| compound | symmetry | method | result |
|---|---|---|---|
| K3GeF7 | P4/mbm, no. 127 | r²SCAN shifted to the HSE06 gap | refractive index in the long-wavelength limit 1.41; optical permittivity ε_opt 1.98; index of refraction n for 589 nm light 1.41; Δn(λ → ∞) 0.004; double refraction for 589 nm light 0.004; constringence 110 |
| FeSc7Br12 | R-3, no. 148 | r²SCAN+rVV10 shifted to the HSE06 gap | refractive index in the long-wavelength limit 2.83; optical permittivity ε_opt 7.99; index of refraction n for 589 nm light 2.91; Δn(λ → ∞) 0.881; double refraction for 589 nm light 0.083; direct absorption edge (α = 1 μm⁻¹) 0.57 eV |
| NaTl(BF4)2 | P-3 | r²SCAN shifted to the HSE06 gap | refractive index in the long-wavelength limit 1.43; optical permittivity ε_opt 2.04; index of refraction n for 589 nm light 1.44; Δn(λ → ∞) 0.002; double refraction for 589 nm light 0.002; constringence 58 |
| La3BiS6 | R-3, no. 148 | r²SCAN+rVV10 shifted to the HSE06 gap | refractive index in the long-wavelength limit 2.51; optical permittivity ε_opt 6.32; index of refraction n for 589 nm light 2.70; Δn(λ → ∞) 0.058; double refraction for 589 nm light 0.074; constringence 10 |
| GdIn3S6 | P21/m | r²SCAN shifted to the HSE06 gap | refractive index in the long-wavelength limit 2.73; optical permittivity ε_opt 7.44; index of refraction n for 589 nm light 3.04; Δn(λ → ∞) 0.079; double refraction for 589 nm light 0.232; direct absorption edge (α = 1 μm⁻¹) 2.22 eV |
| PdNpI6 | C2/m, no. 12 | r²SCAN+rVV10 shifted to the HSE06 gap | refractive index in the long-wavelength limit 2.52; optical permittivity ε_opt 6.37; index of refraction n for 589 nm light 2.98; Δn(λ → ∞) 0.046; double refraction for 589 nm light 0.228; direct absorption edge (α = 1 μm⁻¹) 1.75 eV |
| RaEuHfZrO6 | F-43m, no. 216 | r²SCAN shifted to the HSE06 gap | refractive index in the long-wavelength limit 2.01; optical permittivity ε_opt 4.06; index of refraction n for 589 nm light 2.06; constringence 21; direct absorption edge (α = 1 μm⁻¹) 2.84 eV; calculated absorption onset relative to the band gap 0.03 eV |
| Li3TiV2O6 | P-1, no. 2 | r²SCAN+U shifted to the HSE06 gap | refractive index in the long-wavelength limit 2.61; optical permittivity ε_opt 6.81; index of refraction n for 589 nm light 2.15; Δn(λ → ∞) 1.138; double refraction for 589 nm light 0.584; direct absorption edge (α = 1 μm⁻¹) 1.04 eV |
| Li2Th(AsO4)2 | P2_1/c, no. 14 | r²SCAN shifted to the HSE06 gap | refractive index in the long-wavelength limit 1.76; optical permittivity ε_opt 3.09; index of refraction n for 589 nm light 1.78; Δn(λ → ∞) 0.043; double refraction for 589 nm light 0.044; constringence 52 |
| PuHCl6 | C2/c, no. 15 | r²SCAN+rVV10 shifted to the HSE06 gap | refractive index in the long-wavelength limit 1.95; optical permittivity ε_opt 3.80; index of refraction n for 589 nm light 2.17; Δn(λ → ∞) 0.256; double refraction for 589 nm light 0.376; direct absorption edge (α = 1 μm⁻¹) 2.29 eV |
| C4H10Cl4S2Te | P21 | r²SCAN+rVV10 shifted to the HSE06 gap | refractive index in the long-wavelength limit 2.05; optical permittivity ε_opt 4.22; index of refraction n for 589 nm light 2.20; Δn(λ → ∞) 0.093; double refraction for 589 nm light 0.181; constringence 7.7 |
| PmTb3S6 | P2_1/m, no. 11 | r²SCAN shifted to the HSE06 gap | refractive index in the long-wavelength limit 2.50; optical permittivity ε_opt 6.27; index of refraction n for 589 nm light 2.68; Δn(λ → ∞) 0.028; double refraction for 589 nm light 0.041; direct absorption edge (α = 1 μm⁻¹) 2.45 eV |
| CsRbTcI6 | P312, no. 149 | r²SCAN+rVV10 shifted to the HSE06 gap | refractive index in the long-wavelength limit 2.04; optical permittivity ε_opt 4.17; index of refraction n for 589 nm light 2.45; Δn(λ → ∞) 0.052; double refraction for 589 nm light 0.331; direct absorption edge (α = 1 μm⁻¹) 2.21 eV |
| KHTeO3 | P-1, no. 2 | r²SCAN shifted to the HSE06 gap | refractive index in the long-wavelength limit 1.74; optical permittivity ε_opt 3.04; index of refraction n for 589 nm light 1.78; Δn(λ → ∞) 0.115; double refraction for 589 nm light 0.128; constringence 31 |
| La2CuInSe5 | Pnma | r²SCAN shifted to the HSE06 gap | refractive index in the long-wavelength limit 3.00; optical permittivity ε_opt 9.02; index of refraction n for 589 nm light 3.41; Δn(λ → ∞) 0.062; double refraction for 589 nm light 0.125; direct absorption edge (α = 1 μm⁻¹) 1.55 eV |
| Zn(H2PO2)2·H2O | P2_1/c, no. 14 | r²SCAN shifted to the HSE06 gap | refractive index in the long-wavelength limit 1.60; optical permittivity ε_opt 2.56; index of refraction n for 589 nm light 1.62; Δn(λ → ∞) 0.019; double refraction for 589 nm light 0.019; constringence 62 |
| MnSb4O6Cl2 | P212121 | r²SCAN+U shifted to the HSE06 gap | refractive index in the long-wavelength limit 2.10; optical permittivity ε_opt 4.40; index of refraction n for 589 nm light 2.18; Δn(λ → ∞) 0.055; double refraction for 589 nm light 0.064; constringence 19 |
| CaNbWO6 | Pc, no. 7 | r²SCAN+U shifted to the HSE06 gap | refractive index in the long-wavelength limit 2.49; optical permittivity ε_opt 6.18; index of refraction n for 589 nm light 2.25; Δn(λ → ∞) 0.092; double refraction for 589 nm light 0.370; direct absorption edge (α = 1 μm⁻¹) 1.33 eV |
| scheelite-type rubidium pertechnetate | - | r²SCAN shifted to the HSE06 gap | refractive index in the long-wavelength limit 1.87; optical permittivity ε_opt 3.50; index of refraction n for 589 nm light 1.92; Δn(λ → ∞) 0.006; double refraction for 589 nm light 0.006; constringence 23 |
| NaVIO6 | P312, no. 149 | r²SCAN shifted to the HSE06 gap | refractive index in the long-wavelength limit 2.00; optical permittivity ε_opt 3.98; index of refraction n for 589 nm light 2.08; Δn(λ → ∞) 0.262; double refraction for 589 nm light 0.335; constringence 11 |
| Rb6OSe2 | P-3m1 | r²SCAN+rVV10 shifted to the HSE06 gap | refractive index in the long-wavelength limit 1.89; optical permittivity ε_opt 3.58; index of refraction n for 589 nm light 1.98; Δn(λ → ∞) 0.021; double refraction for 589 nm light 0.033; direct absorption edge (α = 1 μm⁻¹) 2.75 eV |
| Mg3Zn3As4 | Cm, no. 8 | r²SCAN shifted to the HSE06 gap | refractive index in the long-wavelength limit 3.16; optical permittivity ε_opt 9.98; index of refraction n for 589 nm light 3.94; Δn(λ → ∞) 0.053; double refraction for 589 nm light 0.261; direct absorption edge (α = 1 μm⁻¹) 1.33 eV |
| Sn2GeS4 | Cm, no. 8 | r²SCAN+rVV10 shifted to the HSE06 gap | refractive index in the long-wavelength limit 2.93; optical permittivity ε_opt 8.59; index of refraction n for 589 nm light 3.64; Δn(λ → ∞) 0.720; double refraction for 589 nm light 1.658; direct absorption edge (α = 1 μm⁻¹) 1.61 eV |
| Cs2RaBr4 | I-42d, no. 122 | r²SCAN+rVV10 shifted to the HSE06 gap | refractive index in the long-wavelength limit 1.77; optical permittivity ε_opt 3.12; index of refraction n for 589 nm light 1.80; Δn(λ → ∞) 0.008; double refraction for 589 nm light 0.008; constringence 36 |
| Y6MnSn2S14 | P3 | r²SCAN shifted to the HSE06 gap | refractive index in the long-wavelength limit 2.54; optical permittivity ε_opt 6.44; index of refraction n for 589 nm light 2.70; Δn(λ → ∞) 0.071; double refraction for 589 nm light 0.093; direct absorption edge (α = 1 μm⁻¹) 2.52 eV |
| ScAm2TaO6 | P2_1/c, no. 14 | r²SCAN shifted to the HSE06 gap | refractive index in the long-wavelength limit 2.81; optical permittivity ε_opt 7.90; index of refraction n for 589 nm light 3.22; Δn(λ → ∞) 0.094; double refraction for 589 nm light 0.103; direct absorption edge (α = 1 μm⁻¹) 1.34 eV |
| C11H9AuCl3N | P-1, no. 2 | r²SCAN+rVV10 shifted to the HSE06 gap | refractive index in the long-wavelength limit 1.92; optical permittivity ε_opt 3.69; index of refraction n for 589 nm light 2.01; Δn(λ → ∞) 0.227; double refraction for 589 nm light 0.265; direct absorption edge (α = 1 μm⁻¹) 2.62 eV |
| La2HgI6 | P-31m, no. 162 | r²SCAN+rVV10 shifted to the HSE06 gap | refractive index in the long-wavelength limit 2.04; optical permittivity ε_opt 4.15; index of refraction n for 589 nm light 2.15; Δn(λ → ∞) 0.005; double refraction for 589 nm light 0.004; direct absorption edge (α = 1 μm⁻¹) 2.88 eV |
| HfV4S8 | P6_3/mmc, no. 194 | r²SCAN shifted to the HSE06 gap | refractive index in the long-wavelength limit 3.79; optical permittivity ε_opt 14.3; index of refraction n for 589 nm light 3.59; Δn(λ → ∞) 0.745; double refraction for 589 nm light 0.380; direct absorption edge (α = 1 μm⁻¹) 1.21 eV |
| K2WBr6 | I4/m, no. 87 | r²SCAN+U+rVV10 shifted to the HSE06 gap | refractive index in the long-wavelength limit 2.09; optical permittivity ε_opt 4.35; index of refraction n for 589 nm light 2.19; Δn(λ → ∞) 0.184; double refraction for 589 nm light 0.261; direct absorption edge (α = 1 μm⁻¹) 1.67 eV |
| MnC6H2O4N2·2H2O | P-1, no. 2 | r²SCAN+rVV10 shifted to the HSE06 gap | refractive index in the long-wavelength limit 1.74; optical permittivity ε_opt 3.04; index of refraction n for 589 nm light 1.80; Δn(λ → ∞) 0.361; double refraction for 589 nm light 0.357; direct absorption edge (α = 1 μm⁻¹) 2.39 eV |
| K3Np2PuTe6 | C2/m, no. 12 | r²SCAN+rVV10 shifted to the HSE06 gap | refractive index in the long-wavelength limit 2.53; optical permittivity ε_opt 6.40; index of refraction n for 589 nm light 2.31; Δn(λ → ∞) 0.371; double refraction for 589 nm light 0.186; direct absorption edge (α = 1 μm⁻¹) 1.85 eV |